crystal, space group, case, method, result
Fe3PdNi6, P2_1/m, "(010) slab, 8.1 Å thin film", DFT (PBEsol), vacuum work function 5.10 eV
SrPd4Ag, F-43m, -, HSE12s, K_0 97 GPa